formula	case	method	remark	shortest Ir-Ir bond distance [Å]	d_max(Ir–Ir) [Å]	iridium–titanium bond distance to the adsorbate [Å]	iridium–iodine bond distance to the adsorbate [Å]
adsorbate-free Ir(111)	surface Ir atom (bonded to 9 Ir, and to Ti and I of the adsorbate; 0.1 Å above the adsorbate-free surface's top heavy atom; one of 3 alike) beside intact adsorbed TiI4, adsorbed at a surface density of 0.98 × 10¹⁴ per cm²	r²SCAN+rVV10	partly dissociated, with a bond stretched by over 18%; at best metastable, as a reacted form is lower	2.69	2.79	2.56	2.76